DFT results

[GW (G₀W₀@HSE06)] GaAs₅Se₆Te₃ [P3m1, trigonal], (0001) biaxial strain, ε∥ = +3%, ε⊥ = 0 (remark: doubtful: the result may have an error that comes from the set-up or the analysis): calculated band gap = 0.72 eV
[DFT-r2SCAN] HgSnZn₂Te₄ [C2/m, monoclinic]: lattice constant a = 14.15 Å, lattice constant b = 4.211 Å, lattice constant c = 7.275 Å, density = 7.475 g/cm³, mean distance to the nearest neighbour = 2.880 Å, β of the conventional cell = 100.1 °
[DFT-PBEsol] WCr₂PtC [P4/mmm, tetragonal], lattice fixed to that of WCr₂PtN: bulk modulus = 295 GPa
[DFT-r2SCAN] TaNbRh₆ [P4/mmm, tetragonal], (001) in-plane biaxial strain of -1.5%: lattice constant a = 5.388 Å, lattice constant c = 3.924 Å, density = 12.99 g/cm³, mean distance to the nearest neighbour = 2.694 Å, shortest distance from Rh to its first shell of neighbours = 2.694 Å, longest distance from Rh to its first shell of neighbours = 2.735 Å